DFT results

The (100) surface of In2Sn5 (space group Immm) (8.5 Å film) was studied in PBEsol, where its surface energy σ equals 0.4 J m-2.

A (10-10)-oriented surface of Ni-Cu compound Ni$_7$Cu$_2$ (space group P-62m, hexagonal) (5.9 Å thick film) was studied in HSE06 (remark: doubtful: it includes the strain energy of another functional's geometry), where its surface energy σ equals 1.3 J m-2.

Within PBEsol, the (100) surface of SmCuSb2 (space group P4/nmm) (4.3 Å film) is found to have a net magnetization of 1.4 Bohr magnetons per atom.

Hf6MnAs2 (space group P-62m) was studied in PBEsol, where its net magnetization equals 0.1 Bohr magnetons per atom.

A P$_\text{S}$ center in Cu$_2$HgSnS$_2$Se$_2$ (space group C2, monoclinic) (1 in every 8 substituted) was studied in PBEsol, where its theoretical E$_{gap}$ (HOMO-LUMO) equals 0.000 eV.

The (010) surface of Zr3TiVN5 (space group Imm2) (6.7 Å film) was studied in PBEsol (remark: not the ground state), where its surface energy σ equals 1.5 J m-2.

Within r²SCAN, an Al$_\text{Mg}$ center (site 2 of 4) in Ca-Mg-Ag compound Ca$_3$Mg$_7$Ag$_4$ (space group C2/m, monoclinic) (1 in every 21 substituted) is found to have an a-axis lattice constant of 16.79 Å, a cell parameter along the b axis of 4.530 Å, a c of 10.47 Å, an average distance from the dopant site to its 3 nearest neighbors of 2.746 Å and a relative change in mean atomic volume of -0.752 %.

An Au$_\text{In}$[0] center in Au-Ag-In compound AuAgIn$_4$ (space group P4/mmm, tetragonal) (24-atom supercell) was studied in r²SCAN, where its mean outward displacement of first-shell atoms from the defect site equals 0.037 Å and its maximum host-atom displacement Δr$_{max}$ equals 0.135 Å.